DFT results

formation of HCl and GeHCl(GeH₃)₂ from Cl₂ and GeH₂(GeH₃)₂ in aqueous solution, undissociated molecules at 1 mol/L in pure water, no explicit solvent by DLPNO-CCSD(T)/CBS//B3LYP-D4 plus ωB97M-V/SMD solvation (remark: checked against only a few measurements) → Gibbs free energy change for the reaction at 25 °C -261.7 kJ mol⁻¹
SiCl₂CH₃ surface species on an MoSi₂(112) slab (tetragonal, Si-terminated) by optB88-vdW//rev-vdW-DF2 (remark: the same calculation in rev-vdW-DF2 missed its lab check; some starts fell apart, so it may be short-lived) → ΔE_f [CH₄(g)/SiH₄(g)/HCl(g)/H₂(g) reference] -2.71 eV
gas-phase dissociation GeMeBr⁻ → GeMe⁻ + Br by ωB97M-V//ωB97X-D3(BJ) (remark: not checked against measurements) → fragmentation energy at 0 K 3.88 eV
the gas-phase dissociative ionization e⁻ + Rh(EtCp)2 → Rh(EtCp)⁺ + EtCp + 2 e⁻ by B2GP-PLYP-D3(BJ)//ωB97X-D3(BJ) (remark: not checked against measurements) → thermochemical onset at 0 K 10.39 eV
metal-insulator-metal stack (amorphous HfO₂, TiN(001) electrodes, O excess of 5.2 atoms/nm²), O atom (bonded to 3 Hf at 2.03 to 2.23 Å; 2.6 Å from the defect's centre; 4.5 Å into the amorphous HfO2 from the electrode's outer plane) at an O vacancy (4.2 Å into the amorphous HfO2 from the electrode's outer plane) in a stack by r2SCAN ΔSCF (remark: atoms' shifts narrowly missed their lab check; one small model of the interface; the stack has a lower, rebuilt form; includes a wider rearrangement of the stack; atoms move off their sites; the defect has rebonded away from its first site; the shift's zero is unsure by a few tenths of an eV) → O 1s BE shift (reference: mean peak position in defect-free amorphous HfO₂, 3–5.5 Å from the metal) 0.49 eV
aqueous cleavage of the Si-O bond of Si((CH2)3NH2)(OH)2-OSiH3 (a cluster model of a low-k film or a silane's monolayer) by water, 3 further explicit waters, in pure water, associative path by r2SCAN-D4/SMD//B3LYP-D4 (remark: this method missed its lab check) → Gibbs energy change ΔG for forming the prereaction complex from the separated reactants at 25 °C 0.6 kJ mol⁻¹, Gibbs free energy of the first transition state (Si-O bond formation) relative to the separated reactants at 25 °C 64.1 kJ mol⁻¹, free-energy difference at 25 °C (first intermediate, an adduct, minus separated reactants) 59.3 kJ mol⁻¹, relative free energy at 25 °C of the adduct formed as the second intermediate, with the sum of the isolated reactants set to zero 49.0 kJ mol⁻¹, ΔG(TS3, Si–O cleavage) vs. separated reactants at 25 °C 58.3 kJ mol⁻¹, ΔG of the product complex vs. separated reactants (25 °C) 4.8 kJ mol⁻¹
wurtzite GaN with Mg on 16.7% of the cation sites and Si on 16.7% of the cation sites, (0001) film at -2% biaxial strain, one quasi-random Ga32Mg8Si8N48 cell, single domain by LDA (remark: the same calculation in r2SCAN+rVV10 missed its lab check) → effective d33 of a film clamped by its substrate, along the film normal 1.73 pm/V
bare Pt(111) slab, one impact of a neutral 14.3 eV Xe atom, incident at 45° from the normal, on a line that passes 0.44 Å from Pt at the top and 1.89 Å from Pt at the top, slab at 0 K, depths below the host's highest atom, negative above it by r2SCAN molecular dynamics (remark: one trajectory, not a mean) → ΔE_pot at 1.3 fs -0.07 eV, ΔE_pot at 16.5 fs -0.11 eV, ΔE_pot at 30.6 fs -0.11 eV, ΔE_pot at 44.8 fs 0.03 eV, ΔE_pot at 59.1 fs 0.78 eV, ΔE_pot at 74 fs 2.48 eV
Cl segregated to the coincidence interface between Cu(111) and Al-terminated wurtzite AlN(0001), one solute atom per 0.72 nm², matched at 13:9 surface cells, rotated by 13.9°, AlN strained by -2.2% and -2.2% by r²SCAN (remark: this method missed its lab check; an idealized interface, with no sites tried inside the AlN; the conductor would break within itself first; includes a transfer of charge that parted faces wouldn't have) → solute-induced change in the work of separation per solute atom in the Rice-Wang model, solute on the AlN side after fracture (negative = embrittling) -3.46 eV, change in interfacial work of separation ΔW_sep per area, solute on the AlN side after fracture -0.77 J/m²
α-cristobalite SiO₂(101) surface with 4.9 single silanol groups per nm², C atom (in C4H13N2OZr; bonded to 3 H and N; C-N 1.45 Å) of the adsorbed product of the step O-Zr(NMe2)3* + H2O → O-Zr(NMe2)2(OH)* + HNMe2 (earlier: Zr(NMe2)4 binds at O-H and loses NMe2 as HNMe2), coverage 0.61 per nm² by PBEsol ΔSCF on r2SCAN+rVV10 geometries (remark: not checked against measurements; the product may have lower forms) → C 1s binding energy shift with respect to C bound to 3 H and one N in gas-phase TDMAZr 0.66 eV
bare Ru(0001), (cyclopentadienyl)tris(dimethylamido)hafnium adsorbed on a full inhibitor layer of pyridine (bound by pyridine → pyridine*; 2.5 per nm²), less one molecule per cell,, 1.57 nm² cell by r2SCAN+rVV10 (remark: not checked against measurements) → molecular adsorption energy (negative if bound) -1.98 eV
monoclinic hafnium(IV) oxide, Y dopant on a Hf site complexed with a Si dopant on a Hf site, charge -1, C1 symmetry, local vibrational mode: the 2nd highest of 3, mainly a stretch of O-Si by r²SCAN (remark: its lab check passed, but had no case like this; the structure may be metastable in r2SCAN) → harmonic vibrational frequency shift on substituting ³⁰Si for the defect's ²⁸Si -7.7 1/cm, harmonic wavenumber shift Δν for ¹⁸O-for-¹⁶O substitution at one oxygen atom 1.64 Å from the defect's silicon -27.3 1/cm
bixbyite diindium trioxide, C dopant on an In site, C2-symmetric In site, charge +1, C relaxed off the site, like an interstitial beside a vacancy, no free-carrier scattering, 1e20 defects/cm³ by r2SCAN + T-matrix and Boltzmann transport (remark: this method missed its lab check on dopants that give free carriers; the defect's scattering is probably a little low; rough, as an atom is too loosely held to be harmonic) → lattice thermal conductivity at room temperature with defect scattering from force-constant changes only 8.31 W/mK
oxygen vacancy with incorporated nitrogen near the interface between amorphous SiO₂ and the amorphous InGaZnO₄ beneath it, 1.6 Å into the amorphous SiO2 from interface 1 by r²SCAN (remark: one site in one model; not checked against measurements) → reaction energy for defect passivation using N₂ molecules as source or sink of atoms, Fermi level at the middle of the amorphous InGaZnO₄ band gap (exothermic negative) 1.93 eV, passivation reaction energy at the midgap Fermi level of amorphous InGaZnO₄, NH₃ consumed and 3/2 H₂ formed (negative if exothermic) 2.92 eV
InAs (F-43m) with 6.25% of the As atoms replaced by Bi (1.1×10²¹ cm⁻³), periodic array of neutral dopants, at the undoped r2SCAN+rVV10 lattice, no spin-orbit coupling by LAK on r2SCAN geometries (remark: the same calculation in HSE06 missed its lab check) → calculated shift in bandgap energy from the undoped to the doped crystal (host-like band edges) -0.103 eV
amorphous InGaZnO4, Ga atom (bonded to 4 O; 3.03 Å from the defect) at an O vacancy (charge 0; the missing O was bonded to 2 In and 1 Ga; nearest metals In at 1.9 Å, In at 1.9 Å, Ga at 3.0 Å, In at 3.1 Å and Ga at 3.5 Å) by HSE06 on r2SCAN geometries (remark: such values missed their lab check; a learned potential made the glass) → NQCC C_Q for Ga-71 27.6 MHz
gaseous fluorotrimethylsilane (SiMe3F), F atom (bonded to Si), isolated molecule by r2SCAN ΔSCF on r2SCAN+rVV10 geometries → F 1s core-electron binding energy (CEBE) relative to vacuum after calibration to a single measured line 691.86 eV, F 1s binding energy minus that of F bonded to H in gaseous HF -2.45 eV, initial-state component of the F 1s binding energy shift with respect to F bound to H in gaseous HF -0.81 eV, screening contribution to the F 1s binding energy shift with respect to F bound to H in gaseous HF -1.64 eV
alpha-gallium sesquioxide in R3̄c, As dopant on a Ga site, neutral, 1e20 defects/cm³ by PBEsol (partly with r2SCAN force constants) + T-matrix and Boltzmann transport (remark: the same calculation in r2SCAN missed its lab check) → mean defect-induced phonon scattering rate at 1.5 THz 1.0 ns⁻¹, mean defect-induced phonon scattering rate at 2 THz 3.7 ns⁻¹, mean defect-induced phonon scattering rate at 3 THz 52 ns⁻¹, mean defect-induced phonon scattering rate at 4 THz 66 ns⁻¹, mean defect-induced phonon scattering rate at 6 THz 23 ns⁻¹, mean defect-induced phonon scattering rate at 8 THz 65 ns⁻¹
aluminium arsenide, In dopant on an Al site, neutral by r²SCAN → d_In–As (4 nearest As) 2.60 Å, In–As stretching force constant for the 4 nearest As neighbors 6.0 eV/Å²
gas-phase conversion of SnCl₂ to Sn(SiH₃)Cl via silylation by Si₂H₆ with release of SiH₃Cl by PBE0-D3(BJ)//ωB97X-D3(BJ) (remark: not checked against measurements) → H(TS) − H(separated reactants) at 298 K on the singlet (S = 0) surface 100.7 kJ mol⁻¹
TiAl2 in I41/amd by rev-vdW-DF2 → heat of formation -0.44 eV per atom
amorphous 1:3:2 indium-gallium-zinc oxide, In atom (neighbours O at 2.10, 2.12, 2.15, 2.17, 2.25 and 2.32 Å; nearest metal Ga at 2.91 Å; 5.04 Å from the defect) at an O vacancy (charge +1; the missing O was bonded to 1 In, 1 Ga and 1 Zn; nearest metals Zn at 1.7 Å, Ga at 1.9 Å, In at 2.6 Å, Ga at 3.0 Å and Ga at 3.0 Å) by r²SCAN (remark: a learned potential made the glass; this form is never the stable one in HSE06) → s-orbital spin population in the atom's PAW sphere 0.002 electrons, α minus β p-electron population in the atom's PAW sphere 0.002 electrons, on-site d spin population (PAW sphere) 0.001 electrons
wolfram, Fᵢ migration, path: the lowest for long-range travel by PBEsol (remark: this method missed its lab check) → migration energy E_m at ΔV/V_0 = -1.5% (hydrostatic) 0.365 eV, migration energy E_m at ΔV/V_0 = +1.5% (hydrostatic) 0.354 eV, migration energy at -2% biaxial strain in the (110) plane for the most favorable orientation 0.291 eV, migration energy at +2% biaxial strain in the (110) plane for the most favorable orientation 0.167 eV, minimum hopping barrier among orientations at ε = -1% under uniaxial stress σ ∥ [100] 0.334 eV, minimum hopping barrier among orientations at ε = +1% under uniaxial stress σ ∥ [100] 0.306 eV
pseudomorphic Al on Au(110) by RPBE (remark: the same calculation in r2SCAN+rVV10 missed its lab check on wetting) → formation energy per atom of monolayer 3 relative to the unstrained bulk metal -0.18 eV, energy to add 2 monolayers together from the unstrained bulk metal, per cell with one atom in each -0.36 eV